DFT results

In replacing Hf near the interface of an amorphous HfO₂ layer on amorphous In₂O₃ (d = 1.3 Å from interface 1 into a-HfO₂, local coordination 6 × O) was studied in HSE06 (remark: one site in one model), where its net spin magnetic moment in charge state 0 equals 1 μB, its closest-neighbor bond length of the In atom, to O, charge state 0 equals 2.053 Å, its IAO partial charge on In (charge state 0) equals 1.17 e and its Hirshfeld spin on the main spin-bearing atom, O, q = 0 equals 0.61 μB.
Sn on Ga's site near the interface of amorphous SiO2 on amorphous InGaZnO4 (model 2) (3.5 Å into the amorphous InGaZnO4 from interface 1, at a site bonded to 4 O) was studied in HSE06 (remark: one site in one model), where its net spin magnetic moment in charge state +1 equals 0.00 μB, its closest-neighbor bond length of the Sn atom, to O, charge state +1 equals 1.958 Å and its IAO partial charge on Sn (charge state +1) equals 1.74 e.
Within HSE06, an O vacancy with added Cl near the interface of Si4O5N2 on Si(001) (0.3 Å into the amorphous Si4O5N2 from interface 1) (remark: one site in one model; its depth differs with its charge) is found to have a net spin magnetic moment in charge state 0 of 1 μB, a closest-neighbor bond length of the Cl atom, to Si, charge state 0 of 2.003 Å, an IAO partial charge on Cl (charge state 0) of -0.28 e and a Hirshfeld spin on the main spin-bearing atom, Si, q = 0 of 0.55 μB.
H interstitial near the amorphous Y₂O₃/amorphous SiO₂ interface (depth 5.6 Å in amorphous Y₂O₃ measured from interface 2, bonds to 1 O and 1 Y in the +1 charge state and to 4 Y in the -2 state) was studied in HSE06 (remark: one site in one model; its depth differs with its charge), where its net spin magnetic moment in charge state -1 equals 0.00 μB, its closest-neighbor bond length of the H atom, to Y, charge state -1 equals 2.242 Å and its IAO partial charge on H (charge state -1) equals -0.34 e.
Within HSE06-D3(BJ) on r²SCAN+rVV10 geometries, a single Cl atom on pristine freestanding graphene (at the saddle point for passage through the sheet) (remark: bonds of the sheet break open) is found to have a total m_spin of 1 μB.
Within HSE06, Ga interstitial near the amorphous Al₂O₃/amorphous InGaZn₄O₇ interface (4.7 Å into the amorphous Al2O3 from interface 1, bonded to 5 O at charge +3, bonded to 1 Al + 2 O at charge +1) (remark: one site in one model) is found to have a net spin magnetic moment in charge state +3 of 0.00 μB, a closest-neighbor bond length of the Ga atom, to O, charge state +3 of 1.902 Å and an IAO partial charge on Ga (charge state +3) of 1.16 e.
C interstitial near the nitrided SiO₂/4H-SiC interface on the polar (0001) and (000-1) faces (0.6 Å into the amorphous SiO2 from interface 2, the C face, (000-1), of 4H-SiC against nitrided SiO2, bonded to 1 C + 3 Si at charge +2, bonded to 1 C + 2 Si at charge -4) was studied in HSE06 (remark: one site in one model; its rebonding leaves an atom further out short of a bond; the defect moves or rebonds away from this site), where its net spin magnetic moment in charge state -2 equals 2 μB, its shortest bond length of the C atom, to C, charge state -2 equals 1.406 Å, its IAO partial charge on C (charge state -2) equals -0.63 e and its Hirshfeld spin on the main spin-bearing atom, C, q = -2 equals 0.63 μB.
Zn replacing Al near the interface of an amorphous Al₂O₃ layer on amorphous InGa₃Zn₂O₈ (d = 0.7 Å from interface 1 into a-Al₂O₃, local coordination 6 × O) was studied in HSE06 (remark: one site in one model), where its net spin magnetic moment in charge state 0 equals 1 μB, its closest-neighbor bond length of the Zn atom, to O, charge state 0 equals 1.954 Å, its IAO partial charge on Zn (charge state 0) equals 1.58 e and its Hirshfeld spin on the main spin-bearing atom, O, q = 0 equals 0.43 μB.
Within HSE06, a Si dangling bond (backed by two Si and one O) with added NH2 near the interface of La-doped HfO2/SiO2 on Si(001) (0.4 Å deep in Si, interface 4, bottom Si(001)/SiO₂ interface) (remark: one site in one model; its depth differs with its charge) is found to have a net spin magnetic moment in charge state 0 of 0.00 μB.
Within HSE06, interstitial H near the interface of SiO2 on Si(001) (model 2) (1.3 Å into the Si from interface 1, bonded to 2 Si at charge +1, bonded to 1 Si at charge -1) (remark: one site in one model) is found to have a net spin magnetic moment in charge state +1 of 0.00 μB, a closest-neighbor bond length of the H atom, to Si, charge state +1 of 1.638 Å and an IAO partial charge on H (charge state +1) of -0.12 e.
Within RPBE-D3(0) on r²SCAN+rVV10 geometries, a single Br atom on a freestanding 1H-MoS₂ monolayer with one S vacancy in the top surface (deposited from below, where it comes to rest) is found to have a total m_spin of 1 μB.
Within HSE06, an interstitial H atom near the interface of an Al₂O₃ layer on Ge(001) (2.2 Å into the amorphous Al2O3 from interface 2, the lower (001) face of Ge against Al2O3, bonded to 1 O at charge +1, bonded to 1 O at charge -1) (remark: one site in one model; the H stays a proton, with its electrons on the stack's own atoms) is found to have a net spin magnetic moment in charge state 0 of 1 μB, a closest-neighbor bond length of the H atom, to O, charge state 0 of 0.978 Å, an IAO partial charge on H (charge state 0) of 0.40 e and a Hirshfeld spin on the main spin-bearing atom, Ge, q = 0 of 0.32 μB.
an Al vacancy near the interface of pseudomorphic Al0.5Ga0.5N on GaN(0001) (1.0 Å into the Al0.5Ga0.5N from interface 2, the N face, (000-1), of GaN against Al0.5Ga0.5N, at a site bonded to 4 N) was studied in HSE06 (remark: one site in one model), where its net spin magnetic moment in charge state 0 equals 3 μB, its shortest N-N distance across the vacancy in charge state 0 equals 3.46 Å and its Hirshfeld spin on the main spin-bearing atom, N, q = 0 equals 0.61 μB.
a Si dangling bond (backed by one Ge, one O and one Si) with added F near the interface of SiO2 on Si0.5Ge0.5(001) strained to Si (0.7 Å from interface 2 on the Si₀.₅Ge₀.₅ side) was studied in HSE06 (remark: one site in one model), where its net spin magnetic moment in charge state 0 equals 0.00 μB, its closest-neighbor bond length of the F atom, to Si, charge state 0 equals 1.594 Å and its IAO partial charge on F (charge state 0) equals -0.54 e.
Ta on Hf's site near the interface of monoclinic HfO2(001) on amorphous SiO2 (in monoclinic HfO₂, 1.0 Å from interface 2, at a 7-O coordinated site) was studied in HSE06 (remark: one site in one model), where its net spin magnetic moment in charge state 0 equals 1 μB, its closest-neighbor bond length of the Ta atom, to O, charge state 0 equals 1.907 Å, its IAO partial charge on Ta (charge state 0) equals 1.62 e and its Hirshfeld spin on the main spin-bearing atom, Ta, q = 0 equals 0.68 μB.
Within HSE06, a V_O–2H complex near the Al₂O₃/GaN(0001) interface (1.1 Å deep in a-Al₂O₃ on Ga-face GaN (0001), interface 1) (remark: one site in one model; the passivant doesn't stay bonded at the defect) is found to have a net spin magnetic moment in charge state +3 of 1 μB and a Hirshfeld spin on the main spin-bearing atom, Ga, q = +3 of 0.43 μB.
F on Se's site in free-standing monolayer WSe2 (2H) under 4% biaxial tension was studied in HSE06 (remark: such sites, shapes and spins missed their lab check), where its total spin magnetisation (q = +1) equals 0.0 μB, its nearest-neighbour F–W distance in charge state +1 equals 2.27 Å, its Bader partial charge on the F atom, cell charge +1 equals -0.76 e, its total spin magnetisation (q = 0) equals 1 μB, its nearest-neighbour F–W distance in charge state 0 equals 2.16 Å and its Bader partial charge on the F atom, cell charge 0 equals -0.76 e.
Within HSE06, nitrogen substituting for oxygen together with added hydrogen near the amorphous Al₂O₃/amorphous InGaZnO₄ interface (6.6 angstroms inside the InGaZnO₄ (amorphous) from interface 2) (remark: one site in one model; its depth differs with its charge) is found to have a net spin magnetic moment in charge state +2 of 0.00 μB.
As_Ga near the HfO₂/GaAs(110) interface (4.9 Å deep in GaAs at the lower interface 2, GaAs(110)/HfO₂, 4 As neighbours) was studied in HSE06 (remark: one site in one model), where its net spin magnetic moment in charge state -2 equals 0.00 μB, its closest-neighbor bond length of the As atom, to Ga, charge state -2 equals 2.458 Å and its IAO partial charge on As (charge state -2) equals 0.04 e.
Within HSE06, V_O near the Al₂O₃/In₀.₅Ga₀.₅As(110) interface (2.5 Å into the amorphous Al2O3 from interface 2, the lower (110) face of In0.5Ga0.5As against Al2O3, at a site bonded to 3 Al) (remark: one site in one model) is found to have a net spin magnetic moment in charge state +2 of 0.00 μB and a shortest Al-Al distance across the vacancy in charge state +2 of 4.42 Å.
one Cl2 molecule on free-standing monolayer 1H-MoS2 with a vacancy of one Mo and all its six S neighbours (dissociated and chemisorbed) was studied in rev-vdW-DF2 on r²SCAN+rVV10 geometries (remark: one such state, which may not be the lowest), where its total m_spin equals 0.00 μB, its magnitude of the largest atomic moment opposing the main one, in its PAW sphere equals 0.15 μB and its μ_max (PAW sphere) equals 0.19 μB.
Within HSE06-D3(BJ) on r²SCAN+rVV10 geometries, one B atom on free-standing monolayer H-phase WS₂ with the closest cross-face pair of S vacancies (at the landing position) is found to have a total m_spin of 1 μB and a theoretical zone-center energy gap in a periodic sheet of 79 atoms of 0.75 eV.
an O vacancy near the interface of Al2SiO5 on GaN(0001) (2.6 Å into the amorphous Al2SiO5 from interface 1, the Ga face, (0001), of GaN against Al2SiO5, at a site bonded to 2 Si) was studied in HSE06 (remark: one site in one model), where its net spin magnetic moment in charge state +1 equals 1 μB, its shortest Si-Si distance across the vacancy in charge state +1 equals 3.74 Å and its Hirshfeld spin on the main spin-bearing atom, Si, q = +1 equals 0.61 μB.
Within HSE06, Se at the site of a nitrogen dangling bond with two Al neighbours and one Ga neighbour, near a Si₃N₄–polar Al₀.₂₅Ga₀.₇₅N interface (depth 1.0 Å in the Al₀.₂₅Ga₀.₇₅N, N-polar (0001̄) face against Si₃N₄, interface 2) (remark: one site in one model) is found to have a net spin magnetic moment in charge state 0 of 0.00 μB, a closest-neighbor bond length of the Se atom, to Ga, charge state 0 of 2.344 Å and an IAO partial charge on Se (charge state 0) of -0.18 e.